{"compound": "BaSrTi2O6", "space_group": "Amm2, no. 38", "observed": "Ba0.5Sr0.5TiO3 (alloy, Pm-3m): electronic permittivity 5.48 (298 K, square of refractive index, film deposited at 50% OMR, refractive index squared); Ba0.5Sr0.5TiO3 (alloy, perovskite, Pm-3m): refractive index 2.19 (film, at 850 nm, average over 800-900 nm, Swanepoel envelope)", "method": "PBEsol", "minimum optical phonon frequency ω_min at the Γ point (imaginary modes negative) [cm^-1]": -65.45, "orientationally averaged electronic relative permittivity εr,∞": 6.274, "direction-averaged n(0)": 2.505}
{"compound": "Mg2CdZnO4", "space_group": "P3m1, no. 156", "method": "PBE", "minimum optical phonon frequency ω_min at the Γ point (imaginary modes negative) [cm^-1]": 53.25}
{"compound": "LiPtCd2", "space_group": "Fm-3m, no. 225", "system": "in the LiPtIn2 lattice", "method": "PBEsol", "minimum optical phonon frequency ω_min at the Γ point (imaginary modes negative) [cm^-1]": 116.7}
{"compound": "WMoSe2Te2", "space_group": "P3m1, no. 156", "method": "r²SCAN+rVV10", "minimum optical phonon frequency ω_min at the Γ point (imaginary modes negative) [cm^-1]": 15.03}
{"compound": "Nb2AsP", "space_group": "Imm2, no. 44", "system": "-0.5% [100] uniaxial strain", "method": "PBE", "minimum optical phonon frequency ω_min at the Γ point (imaginary modes negative) [cm^-1]": 155.2}
{"compound": "Co2ZrSn2", "space_group": "I4/mmm, no. 139", "method": "MACE-MPA-0 (machine-learned potential)", "minimum optical phonon frequency ω_min at the Γ point (imaginary modes negative) [cm^-1]": -33.75}
{"compound": "VNb2CN2", "space_group": "P3m1, no. 156", "method": "PET-OMAD-S (machine-learned potential)", "minimum optical phonon frequency ω_min at the Γ point (imaginary modes negative) [cm^-1]": 103.4}
{"compound": "W3Ni", "space_group": "Pm-3m, no. 221", "method": "PBEsol", "minimum optical phonon frequency ω_min at the Γ point (imaginary modes negative) [cm^-1]": 152.1}
{"compound": "Ag2MnSi", "space_group": "Fm-3m, no. 225", "method": "PBEsol", "minimum optical phonon frequency ω_min at the Γ point (imaginary modes negative) [cm^-1]": 117.9}
{"compound": "HfZrSiPd", "space_group": "Pm, no. 6", "method": "PET-MAD-S 1.6 (machine-learned potential)", "minimum optical phonon frequency ω_min at the Γ point (imaginary modes negative) [cm^-1]": 87.50}
{"compound": "Na2SnWO6", "space_group": "R-3, no. 148", "method": "PET-OMat-S (machine-learned potential)", "minimum optical phonon frequency ω_min at the Γ point (imaginary modes negative) [cm^-1]": 72.83}
{"compound": "MgZn2O3", "space_group": "I-4m2", "system": "+2.4% biaxial strain in the (001) plane, other dimensions held", "method": "rigid-ion Morse (force field)", "minimum optical phonon frequency ω_min at the Γ point (imaginary modes negative) [cm^-1]": 144.5}